Ti2NbV2Fe (C2/m) (-4.5% biaxial strain in the (100) plane, other dimensions held) was studied in r2SCAN, where its energy relative to the unstrained cell equals 82.95 meV/atom and its mean in-plane stress, positive in tension equals -21.69 GPa. YCuSnSe2S (Cc) (+2.4% biaxial strain in the (100) plane) was studied in r²SCAN+rVV10, where its energy relative to the unstrained cell equals 7.900 meV/atom and its mean in-plane stress, positive in tension equals 2.171 GPa. Within MACE-MPA-0 (machine-learned potential), EuGe2-type BaSi2 (-1.5% equibiaxial strain in (11-20)) is found to have an energy relative to the unstrained cell of 3.188 meV/atom and a mean in-plane stress, positive in tension of -1.347 GPa. Within r²SCAN-L, InAl3P3Sb (Pmm2, orthorhombic) ((001) plane strained biaxially by +3%, remaining dimensions unchanged) is found to have an energy relative to the unstrained cell of 19.71 meV/atom and a mean in-plane stress, positive in tension of 4.393 GPa. ScZrRuPt (F-43m, cubic) (+2% equibiaxial strain in (001)) was studied in BLYP (remark: doubtful), where its energy relative to the unstrained cell equals 1.531 meV/atom. Within GAM, RbScGeCl6 (P312) (-0.75% biaxial strain in the (10-10) plane) is found to have an energy relative to the unstrained cell of 0.420 meV/atom and a mean in-plane stress, positive in tension of -0.136 GPa. Within PBEsol+D3(BJ), LiSi2P3 (Imm2, orthorhombic) (strained +2.25% in shear between [001] and [100]) is found to have an energy relative to the unstrained cell of 0.531 meV/atom and a shear stress of 0.630 GPa. Hg3SSe2 (P3m1) (-1.6% uniaxial strain along [11-20]) was studied in Stillinger-Weber (force field), where its energy relative to the unstrained cell equals 1.259 meV/atom and its uniaxial stress, positive in tension equals -0.930 GPa. ZrSn3S7Se (P3m1, trigonal) (strained +1.12% in shear between [11-20] and [1-100]) was studied in r²SCAN+D3(BJ), where its energy relative to the unstrained cell equals 0.461 meV/atom and its shear stress equals 0.566 GPa. Within PET-OMat-S (machine-learned potential), ScTe (P63/mmc) (+1.6% biaxial strain in the (0001) plane) is found to have an energy relative to the unstrained cell of 2.982 meV/atom and a mean in-plane stress, positive in tension of 1.156 GPa. Within LDA, LiVTe2 (P63/mmc, hexagonal) (+2% equibiaxial strain in (0001)) is found to have an energy relative to the unstrained cell of 6.107 meV/atom and a mean in-plane stress, positive in tension of 2.374 GPa. Within r2SCAN, KTl2TaO4 (Cm, monoclinic) (-1.5% equibiaxial strain in (001)) is found to have an energy relative to the unstrained cell of 1.688 meV/atom and a mean in-plane stress, positive in tension of -0.868 GPa.